First-principles data

According to PBEsol, the (001) surface of ZnAl₂ (Immm, no. 71) (16.9 Å film) has an average nearest-neighbor distance of 2.763 Å, a z_max − z_min of the slab's atomic positions of 15.49 Å and a shortest nearest-neighbor distance of 2.746 Å.
According to PBEsol, TiNbSi₄ (F222, no. 22) has a near-Fermi-level density of states (DOS, window half-width ≈ 0.4 eV) of 0.288 states/eV per atom.
At the MACE-MPA-0 (machine-learned potential) level, the (100) surface of Ga₂AlAs₃ (Imm2, no. 44) (10.2 Å film) shows a γ_surf of 0.61 J/m^2.
At the PBE level, the (112̄0) surface of TaGe₂Sb (R3m, no. 160) (3.7 Å film) (remark: doubtful: it includes the strain energy of another functional's geometry) shows a γ_surf of 0.69 J/m^2.
At the PBEsol level, a thin (100)-oriented layer of nickel monosilicide (about 10 Å thick, with Ge for the outermost Si) shows a workfunction of 4.73 eV.
According to HSE06@PBE, Ca₄I₅Br₃ (Cm, no. 8) has a theoretical band-gap energy of 4.78 eV.
At the PBE level, the neutral Cs vacancy (12-fold site) in Cs₃ScV₂O₈ (P3̄m1, no. 164) (28-atom cell) shows a total spin magnetic moment of the cell of 1 μB and a largest on-site spin moment of 0.084 μB.
At the PBEsol level, the (110) surface of NaCl-type tin antimonide (17.2 Å film) shows a near-Fermi-level density of states (DOS, window half-width ≈ 0.2 eV) of 0.526 states/eV per atom.
According to LDA, a sheet of GaSe (P-6m2) (4 layers) has an E_vac − E_CBM of 4.50 eV. Measurements on GaSe (phase not stated) find an electron affinity of 3.35 eV.
At the HSE06+D3(BJ) level, a 2D slab of Sb₄Se₃Te₃ (C2/m, no. 12) (2 layers) shows an E_vac − E_CBM of 4.53 eV.
At the HSE06@PBE level, a neutral Ge-on-Zr antisite defect in zirconium orthogermanate (I4₁/a, no. 88) (24-atom cell) shows a theoretical largest energy gap near the Fermi level of 3.530 eV and a theoretical ε(lowest unoccupied) − ε(highest occupied) of 3.530 eV.
At the LDA level, the (100) surface of YAgTe₂ (P4̄2₁m, no. 113) (3.5 Å film) shows an ionisation energy of 5.00 eV.
According to PBE+D3(BJ), SiCO₄ (C222₁, no. 20) has an average electron effective mass of 0.81 m₀.
At the PBE level, the (001) surface of rock-salt InP (Fm-3m) (5.5 Å film) shows a γ_surf of 0.36 J/m^2. In experiments on InP (F-43m), the surface energy is 0.86 J/m² ((110) face, fracture surface energy).
At the PBEsol level, Ge₃C (R3m, no. 160) (remark: doubtful: it includes the strain energy of another functional's geometry) shows a formation energy from the elements of 0.57 eV/atom.
According to MACE-MPA-0 (machine-learned potential), the neutral Ta vacancy in Ta₃Ni₂Si (Fd3̄m, no. 227) (24-atom cell, from the pure elements) has a defect formation enthalpy ΔHf of 2.63 eV.